crystal & space group & method & remark & formation energy referenced to the Pm phases of InGaN$_2$ and InAlN$_2$ [meV/atom] \\
\hline
In$_4$AlGa$_3$N$_8$ & Pm & GGA-PBEsol & doubtful: it includes the strain energy of another functional's geometry & -3.310 \\